First-principles data

Sr3MnFeO7 [I4mm] was studied in DFT (r2SCAN), where its calculated density equals 5.52 g cm⁻³, its E_hull (compound itself excluded from the hull) equals 12 meV/atom, its cohesive energy equals 5.32 eV per atom and its DOS at E_F equals 0.09 per eV per atom.
CsAl2I5Cl2 [Fdd2, orthorhombic] was studied in DFT (PBE), where its calculated density equals 1.75 g cm⁻³, its E_hull (compound itself excluded from the hull) equals 15 meV/atom and its cohesive energy equals 2.83 eV per atom.